Computed values

formula	space group	system	method	remark	result
polar dissociation of an isolated SeHF molecule to SeH⁺ and F⁻ by electron impact	-	-	r²SCAN-D4//ωB97X-D3(BJ)	not checked against measurements	thermochemical reaction threshold ΔE(0 K) 9.79 eV
bare copper(111)	-	full inhibitor layer of butanoic acid (bound by nPrCOOH → C4H7O2* + ½ H2), 1.48 nm² cell, 6.1 molecules per nm²	r²SCAN+rVV10	-	work function φ 3.56 eV
niobium rhodium silicide NbRhSi	Pnma, No. 62	r2SCAN structure, axes b < a < c	HSE06	-	ballistic-limit conductance per cross-sectional area, current crossing the (111) plane 0.146 ×10¹⁵ S/m²
atomic N adsorbed on fluorinated α-Al2O3(0001), with 15.3 bridging F per nm²	-	coverage 0.73 per nm²	rev-vdW-DF2//r²SCAN+rVV10	not checked against measurements	adsorption energy, defined as E(adsorbate/surface) − E(surface) − E(free adsorbate) -0.06 eV; adsorption energy with respect to 1/2 N2(g) 5.09 eV
P42/nmc-phase ZrO2 whose cation sites are 12.5% Ga and whose O sites are 3.12% vacant, the vacancies compensating the dopant	-	clamped to the polar phase's (001) plane at 0% biaxial strain, in its own lowest orientation, one quasi-random Zr28Ga4O62 cell	PBEsol	the same calculation in r2SCAN+rVV10 missed its lab check; the tetragonal cell is distorted, and is tetragonal only on average	one third of the trace of the static dielectric tensor at fixed strain 32.0; out-of-plane static permittivity at fixed strain, fourfold axis in plane 36.5; smallest principal component of the clamped static dielectric tensor 23.2; intermediate principal static κ at fixed strain 34.9; largest principal static dielectric constant at fixed strain 37.9
cubic Laves phase Al2Sc	-	-	HSE06	not checked against measurements	spin-summed Fermi surface area 21.8 Å⁻²; vF (Fermi-surface average) 6.01 ×10⁵ m/s; N(EF) 0.441 states/(eV atom)
H-terminated Ge(110) except at the reaction site	-	reaction PH3(g) → PH2* + H* (dissociative adsorption) at two bonded surface atoms (bare Ge and bare Ge), 1.36 nm² cell	rev-vdW-DF2//r²SCAN+rVV10	r2SCAN+rVV10 missed its lab check on barriers	activation barrier relative to the adsorbed state 0.88 eV; ETS − E(separated reactants) 0.20 eV; backward reaction barrier 1.43 eV
a free-standing (111) film of 5 cation layers cut from polar orthorhombic (Pca21) ZrO2	-	polar axis c, 1×2 cell, with 3 × (F⁻ added on the positive face and O replaced by F on the negative face) per 92 Å² cell	one-shot HSE06 on r²SCAN+rVV10 orbitals and geometries	not checked against measurements; includes the effect of the field from its faces' net charge	surface excess energy per unit area, averaged over the top and bottom surfaces and referenced to the crystal and free HF and H2O at 0 K 0.577 J/m^2; relative energy ΔE with the bulk m-phase (P21/c) and isolated HF and H2O at 0 K as reference states 227.0 meV per cation; energy change relative to the clean slab per surface charge pair added, with HF uptake and H2O release (negative if favourable) -2.547 eV
reactant complex of the gas-phase abstraction Al(N(CH3)2)3 + OH → Al(CH3NCH2)(N(CH3)2)2 + H2O	-	doublet	PBE0-D3(BJ)//ωB97X-D3(BJ)	not checked against measurements	enthalpy change from the free reactants at 298 K -295.0 kJ mol⁻¹
gaseous GeF4(OMe2)⁺	-	doublet, in loosely held pieces, cation of: (dimethyl ether)tetrafluorogermanium	ωB97X-D3(BJ)	-	d_min(Ge–F) 1.682 angstrom; d(Ge–O) 4.209 angstrom
Ir (iridium)	Fm-3m, No. 225	P at a vacancy trap site, P next to 12 Ir	r2SCAN	-	lowest of the three local vibrational mode energies of P (host atoms fixed) 17 meV; second-lowest of the three local vibrational mode energies of P (host atoms fixed) 17 meV; energy of the highest of the three local vibrational modes of P in a frozen host lattice 24 meV
the aqueous cleavage of the Ge-Si bond of Ge(OH)2F-SiH3 (a cluster model of SiGe) by F⁻	-	3 further explicit waters, etchant at 1 mol/L, associative path	r²SCAN-D4/SMD//B3LYP-D4	this method missed its lab check; B3LYP-D4 and ωB97M-V disagree, so the saddle may be misplaced; ωB97M-V's barriers for Ge and SiGe are far above those from measured etch rates	Gibbs free energy of activation ΔG‡ at 25 °C for the greatest climb from the reactants or any previously reached minimum 146.5 kJ mol⁻¹; log10 of the reaction rate per bond in 1/s from the Eyring equation at 25 °C with 1 M etchant -12.9
amorphous In-Zn oxide (In:Zn = 5:1)	-	O atom (neighbours Zn at 1.97 Å (which has 4 O), In at 2.12 Å (6 O), In at 2.20 Å (4 O), In at 2.39 Å (6 O); 3.05 Å from the defect) at an O vacancy (charge +1; the missing O was bonded to 2 In and 1 Zn; nearest metals In at 1.6 Å, Zn at 2.1 Å, In at 2.5 Å, In at 2.6 Å and Zn at 2.7 Å)	r2SCAN	a learned potential made the glass; it may ionize in a larger cell; this form is never the stable one in HSE06	integrated s spin density within the atom's PAW sphere 0.006 electrons; p-projected spin density integrated over the atomic PAW sphere 0.067 electrons
[Fe(NH2OH)(H2O)5]²⁺ + NH2OH ⇌ [Fe(NH2OH)2(H2O)4]²⁺ + H2O in water	-	ligand, in any protonation state: hydroxylamine	r²SCAN-D4/SMD//B3LYP-D4 with 12 explicit outer waters	the same calculation in ωB97M-V/SMD missed its lab check; the method's mean absolute error on like measurements is 1.9 log units	log10 of the stability constant at 25 °C 0.3
Ni(iPr-dad) adsorbed on Ni/Si-terminated NiSi(111)	-	iPr-dad: 1,4-diisopropyl-1,4-diazabutadiene	rev-vdW-DF2	-	net Bader charge of the adsorbate -1.25 e; adsorption-induced work function change at a coverage of one adsorbate per 1.54 nm² -1.02 eV; wavenumber of the stiffest harmonic adsorbate mode 3066 cm^-1
tetragonal (P42/nmc) ZrO2 with Ti on 6.25% of the cation sites	-	clamped to the polar phase's (111) plane at 0% biaxial strain, in its own lowest orientation, one quasi-random Zr30Ti2O64 cell	r²SCAN+rVV10	not checked against measurements	shortest cell edge in the pseudocubic setting 5.076 angstrom; length of the middle pseudocubic axis 5.089 angstrom; long-axis lattice parameter of the pseudocubic cell 5.212 angstrom
AlN	P63mc	Ga on Al's site at the threading edge (a-type) dislocation, Burgers vector 1/3⟨11-20⟩, line along [0001], glide plane (1-100), core structure: 4 ring, one defect per 10.0 Å of line	r2SCAN	-	distance between Ga and its closest neighboring atom at the core, charge 0 1.84 angstrom; net atomic charge of Ga at the dislocation core from Löwdin population analysis, charge state 0 0.83 e; distance of the lowest-energy site from the dislocation core centre, charge state 0 2.9 angstrom; percentage excess in Voronoi volume, in the pristine core, at its preferred site in charge state 0 12.4 %
monoclinic (P21/c) Hf0.5Zr0.5O2 with Sc on 6.25% of the cation sites and F on 3.12% of the anion sites	-	stress-free, one quasi-random Hf15Zr15Sc2O62F2 cell	r2SCAN	-	one third of the trace of the static dielectric tensor at fixed strain 18.4; smallest principal component of the clamped static dielectric tensor 15.4; intermediate principal static κ at fixed strain 19.2; largest principal static dielectric constant at fixed strain 20.5
3 ML film of WSe2 with layer sequence (AbA)(BcB)(CaC)	-	sites lettered from the bottom, anions in capitals	optB86b-vdW	not checked against measurements	vdW gap d_vdW between layers 1 and 2 from the bottom (atomic plane to atomic plane) 3.197 angstrom; vdW gap d_vdW between layers 2 and 3 from the bottom (atomic plane to atomic plane) 3.197 angstrom
Cu_2 cluster on graphene	-	lowest form found, unreacted with the surface	PBEsol	the same calculation in r2SCAN+rVV10 missed its lab check	average adatom–adatom binding energy per atom of the cluster, isolated-adatom reference (positive = attractive) 1.13 eV; detachment energy of one atom to an isolated adatom 2.27 eV; energy per atom relative to the bulk metal 2.39 eV; E_bind per atom, free-atom reference (positive = stable) 1.68 eV
gas-phase reaction CrO2(OtBu)2 → CrO2(OtBu) + OtBu	-	-	PBE0-D3(BJ)	not checked against measurements	bond dissociation energy at 298 K (as an enthalpy) 289.0 kJ mol⁻¹; reaction entropy at a temperature of 298 K and a pressure of 1 bar 223 J/(mol K)
oxygen adatom on the (111) surface of platinum	-	-	rev-vdW-DF2	-	nearest surface Pt distance from adsorbate O 2.04 angstrom
one P atom on defective freestanding ML h-BN (single V_N)	-	the relaxed defect's two sides differ, and one is called the upper	transition-state theory on RPBE-D3(0) on r²SCAN+rVV10 geometries	not checked against measurements; only between two bound sites, not for getting free; leaving the opening costs more; rough, by a factor of ten or more; no tunnelling	log10 of the rate of crossing the barrier through the sheet in s⁻¹ (from where it lands from above, 25 °C) -30.1; log10 of the rate of crossing the barrier through the sheet in s⁻¹ (from where it lands from above, 400 °C) -6.2
the gas-phase dissociation InCl3(py) → InCl3 + pyridine	-	py: pyridine	PBE0-D3(BJ)//ωB97X-D3(BJ)	not checked against measurements	0 K bond dissociation energy 1.40 eV
Ca-doped antipolar orthorhombic Pbca ZrO2 with 6.25% Ca on the cation sites and 3.12% charge-compensating O vacancies on the O sites	-	stress-free, one quasi-random Zr30Ca2O62 cell	r2SCAN	not checked against measurements	shortest cell edge in the pseudocubic setting 5.047 angstrom; length of the middle pseudocubic axis 5.138 angstrom; long-axis lattice parameter of the pseudocubic cell 5.285 angstrom
porous OSG low-k dielectric (SiCOH) with Si:CH3 = 3:2 (represented by Si27C18O45H54)	-	reaction Si-CH3 + H2 → Si-H + CH4 of one molecule with one Si-CH3 bond, at one 1.83 Å bond picked as typical, with the attacked Si bonded to 3 O and 1 C, and the leaving C to 3 H and 1 Si at angles of 110°, 110° and 112° to the bond	r²SCAN+rVV10	this method missed its lab check on reaction energies; the glass is a bond-switching model	Gibbs free energy of reaction at 25 °C with the byproduct released to the gas phase and each gas at 1 bar 0.04 eV; Gibbs free energy of reaction at 400 °C with the byproduct released to the gas phase and each gas at 1 bar 0.00 eV; Gibbs free energy of reaction at 900 °C with the byproduct released to the gas phase and each gas at 1 bar 0.02 eV
Si(100)-(2×1), with one Br on each dimer atom	-	etch step Br2(g) → Br (near the surface, with no covalent bond to it) + Br (on its neighbour Si), with none of the surface's bonds parted, where Br isn't free, but shares its unpaired electron with Br, 2.9 Å away (the first reaction of Br2 near the Si-Si back bond of (*Si)2(*SiBr)SiBr), 1.18 nm² cell	rev-vdW-DF2//r²SCAN+rVV10	not checked against measurements	E_ads of the reactant prior to reaction (more negative = stronger binding) -0.23 eV
the reaction Mo(PhEt)2* + O* → Mo(PhEt)* + cyclo[C(CH2CH3)(O)CHCHCHCHCH]* on Mo(110)	-	PhEt: ethylbenzene	optB88-vdW//rev-vdW-DF2	the same calculation in rev-vdW-DF2 missed its lab check; the path may rise further; only an estimate, as no saddle converged	energy barrier measured from the isolated adsorbed reactants 1.53 eV
wurtzite AlN with Mg on 12.5% of the cation sites and Ge on 12.5% of the cation sites	-	stress-free, one quasi-random Al36Mg6Ge6N48 cell	r²SCAN+rVV10	the same calculation in HSE06 missed its lab check	computed bandgap energy (counting any defect levels) 2.8 eV
Ga solute occupying a host-atom site in the Σ5 (210)/[001] symmetric tilt GB of fcc Al	-	one Ga atom per 0.18 nm² of boundary, pulled along its normal at 0 K with the lateral lattice held, 32-site bicrystal 4.0 Å across at its narrowest with boundaries 15 Å apart, strain counted from the clean bicrystal's length, tension positive	r2SCAN	not fully relaxed	stress along the loading direction at 15% strain 4.9 GPa
ZnO (zinc oxide)	-	(Sn_Zn–Sn_Zn) defect complex, charge +2, atom: Sn with 4 O at 2.02 to 2.15 Å, part of the defect	HSE06 ΔSCF on r²SCAN geometries	such values missed their lab check, which had only other elements	Sn 3d XPS chemical shift vs. Sn on the Zn site (q = +2) -1.13 eV
the reaction CHCHCHCHCHCH* → CHCHCHCHCHC* + H* on Rh(111)	-	-	r²SCAN+rVV10//rev-vdW-DF2	not checked against measurements; the slab's lower magnetic state isn't used	ΔE of reaction with adsorbates at infinite separation -0.30 eV